{"compound": "Pb2SnGeCl8", "space_group": "Pm", "method": "DFT (PBEsol)", "remark": "doubtful: it includes the strain energy of another functional's geometry", "energy of mixing ΔE_mix (reference states: PbSnCl4 and PbGeCl4, both in space group Pmn21) [meV/atom]": 6.535}